formula	system	method	remark	result
near-interface O vacancy in Al$_2$O$_3$/Al$_{0.25}$Ga$_{0.75}$N(0001)	3.6 Å into amorphous Al$_2$O$_3$ from interface 1 (Ga face, (0001), of Al$_{0.25}$Ga$_{0.75}$N), site bonded to 3 Al	r2SCAN	one site in one model; includes a wider rearrangement of the stack; not converged with the cell's size; a lower structure may be missing; the same calculation in HSE06 missed its lab check	(+2/0) charge transition level above the VBM of Al$_{0.25}$Ga$_{0.75}$N 2.50 eV
SiH$_3$SiH$_2$SiH$_2$* dissociation to SiH$_3$SiH$_2$* + SiH$_2$* on Si-terminated MoSi$_2$(112) (tetragonal phase)	-	rev-vdW-DF2	not checked against measurements	ΔE$_{rxn}$ (species adsorbed separately) -0.50 eV